DFT results

r2SCAN+U gives a (100)-oriented surface of sodium iron double molybdate (NaFeMo2O8) [C2/c] (outermost layer O, subsurface MoO and O, from the bulk band edges) an electron affinity of 6.88 eV.
r2SCAN with HSE06 band edges gives germanium replacing antimony (Ge_Sb) in arsenopyrite-type rhodium diantimonide (4e site (0.16, 0.14, 0.83)) a transition level above valence band (0/-1) of 0.00 eV and a transition level below conduction band (0/-1) of 0.11 eV.
r2SCAN gives a (001)-oriented surface of γ-barium metaphosphate (outermost layer O, subsurface P, from the bulk band edges) an electron affinity of 2.48 eV.
r2SCAN with HSE06 band edges predicts that chlorine replacing oxygen (Cl_O) in vanadia (V2O5) [Cc] (site 4a: 0.52 0.16 0.02) has a unpaired electrons (charge +1) of 0.00 and a unpaired electrons (charge 0) of 1.